monoclinic Al4Zr2C5 (space group C2/m, No. 12) by r2SCAN meta-GGA -> density of states N(E) averaged over approximately EF ± 0.4 eV 0.153 states/eV per atom
orthorhombic LaAl4 (space group Immm, No. 71), Y_La, 1 in 5 by DFT (PBEsol) -> density of states N(E) averaged over approximately EF ± 0.4 eV 0.495 states/eV per atom
monoclinic V5S8 (space group C2/m, No. 12), Hf_V (site 1 of 3), 1 in 10 by DFT (PBEsol) (remark: doubtful: the moment doesn't fit the electron count, so bands are partly filled on this k-mesh) -> density of states N(E) averaged over approximately EF ± 0.4 eV 0.609 states/eV per atom, electron spin polarization in an energy window around EF 11.90 %, total magnetization of the cell 1.762 μ_B, largest local magnetic moment (spin contribution) 1.515 μ_B
rhombohedral Y2PTe (space group R3m, No. 160) by vdW-DF3-opt1 -> density of states N(E) averaged over approximately EF ± 0.4 eV 0.443 states/eV per atom
η-Fe5Si3, In_Fe (15-fold site), 1 in 20 by HSEsol -> density of states N(E) averaged over approximately EF ± 0.4 eV 0.259 states/eV per atom, electron spin polarization in an energy window around EF -26.58 %, largest local magnetic moment (spin contribution) 2.666 μ_B
monoclinic Sc5Al3 (space group C2/m, No. 12), Ge_Al (next to 12 Sc), 1 in 12 by DFT (PBEsol) (remark: doubtful: it relaxed to a cell whose proportions differ from the given one's by over 8%) -> density of states N(E) averaged over approximately EF ± 0.4 eV 1.045 states/eV per atom
HfZrIr4Zn2 (space group P4/mmm), Ta substituting for Zr, 1 in 4 by SOGGA (remark: doubtful) -> density of states N(E) averaged over approximately EF ± 0.4 eV 0.406 states/eV per atom
orthorhombic Ta4Re3Ir (space group Pmmm, No. 47) by vdW-DF3-opt1 -> density of states N(E) averaged over approximately EF ± 0.4 eV 0.641 states/eV per atom
tetragonal Fe2Rh3Au3Al4 (space group I4/mmm, No. 139) by r2SCAN meta-GGA -> density of states N(E) averaged over approximately EF ± 0.4 eV 0.436 states/eV per atom, electron spin polarization in an energy window around EF -37.00 %, largest local magnetic moment (spin contribution) 3.191 μ_B
HfCr2 (space group Fd-3m), neutral Hf vacancy, 24-atom cell by AM05 -> density of states N(E) averaged over approximately EF ± 0.4 eV 1.097 states/eV per atom
rhombohedral Y4RuCu2Zn (space group R-3m, No. 166), Fe_Cu, 1 in 8 by HSE06 hybrid DFT -> density of states N(E) averaged over approximately EF ± 0.4 eV 0.506 states/eV per atom
ZrTa3C4 (space group I4/mmm) by DFT (PBEsol) -> density of states N(E) averaged over approximately EF ± 0.4 eV 0.300 states/eV per atom
tetragonal HfIrRhSn (space group I-4m2, No. 119) by HSE06 hybrid DFT (remark: doubtful: the average over energy may be far from the value at the Fermi level itself, and can even change the other way) -> density of states N(E) averaged over approximately EF ± 0.4 eV 0.162 states/eV per atom
TiNb2Ru4Al (space group R-3m) by DFT-LDA -> density of states N(E) averaged over approximately EF ± 0.4 eV 0.595 states/eV per atom
orthorhombic Ta6WMo5 (space group Immm, No. 71), Sc_Ta (next to 7 Mo and 1 W), 16.7% Sc by r2SCAN meta-GGA -> density of states N(E) averaged over approximately EF ± 0.4 eV 0.956 states/eV per atom
orthorhombic Nb5Ru6Pt (space group Immm, No. 71) by HSE06 hybrid DFT -> density of states N(E) averaged over approximately EF ± 0.4 eV 0.437 states/eV per atom
cubic MnCo4In (space group F-43m, No. 216) by HSE06 hybrid DFT -> density of states N(E) averaged over approximately EF ± 0.4 eV 0.287 states/eV per atom, electron spin polarization in an energy window around EF -18.82 %, largest local magnetic moment (spin contribution) 4.116 μ_B
orthorhombic IrCoZn6 (space group Pmm2, No. 25), Mg_Zn (site 1 of 4), 1 in 24 by r2SCAN meta-GGA -> density of states N(E) averaged over approximately EF ± 0.4 eV 0.418 states/eV per atom
tetragonal V2W (space group I4/mmm, No. 139), neutral O_i, 27-atom cell by r2SCAN+D3(BJ)-ATM -> density of states N(E) averaged over approximately EF ± 0.4 eV 0.909 states/eV per atom
tetragonal Y2IrNi3As4 (space group P-4m2, No. 115) by HISS -> density of states N(E) averaged over approximately EF ± 0.4 eV 0.307 states/eV per atom
tetragonal ScPdIn5 (space group P4/mmm, No. 123) by DFT (PBEsol) -> density of states N(E) averaged over approximately EF ± 0.4 eV 0.404 states/eV per atom
HfZr11Al12 (space group Imm2) by BEEF-vdW -> density of states N(E) averaged over approximately EF ± 0.4 eV 0.803 states/eV per atom
ScPt2Ga7 (space group Fmmm), Sn substituting for Ga (12-fold site), 1 in 21 by MS-PBEl -> density of states N(E) averaged over approximately EF ± 0.4 eV 0.273 states/eV per atom
trigonal NbSn3S7Se (space group P3m1, No. 156), Sb_Se, 1 in 4 by rVV10 -> density of states N(E) averaged over approximately EF ± 0.4 eV 0.228 states/eV per atom